{"compound": "alpha-Al2O3", "space_group": "R-3c", "system": "Zn on Al's site next to interstitial H, charge -1, spin 1/2, about C3 symmetry, nucleus: Al with 6 O at 1.88 to 1.97 Å and 1 H at 1.95 Å, 1.95 Å from the atom with the most spin", "method": "DD-PBE0 on HSE06 geometries", "remark": "this charge is never the stable one; the isotropic part lacks core polarization", "isotropic hyperfine parameter a for ²⁷Al [MHz]": -27.0, "axial part b of the aluminum-27 hyperfine interaction (A∥ = A_iso + 2b) [MHz]": 2.49}
{"compound": "wurtzite AlN", "space_group": "P63mc", "system": "Ca on Al's site next to Ga on Al's site, charge +1, spin 1, about C1 symmetry, nucleus: Al with 4 N at 1.85 to 1.91 Å, 3.93 Å from the atom with the most spin", "method": "DD-PBE0 on HSE06 geometries", "remark": "the isotropic part lacks core polarization", "isotropic hyperfine parameter a for ²⁷Al [MHz]": -13.9, "axial part b of the aluminum-27 hyperfine interaction (A∥ = A_iso + 2b) [MHz]": 0.41}